formula  method  remark  result
tetragonal pentatungsten trisilicide (110) on top of orthorhombic K$_2$PtS$_2$ (001)  r2SCAN+rVV10  this method failed a lab check: work of separation  ideal work of separation 0.86 J/m2
hexagonal tungsten carbide (11$\bar{2}$0) on top of orthorhombic dimolybdenum carbide (010)  r2SCAN+rVV10  -  ideal work of separation 5.51 J/m2; shortest interfacial contact distance 2.02 angstrom; contact potential 0.44 eV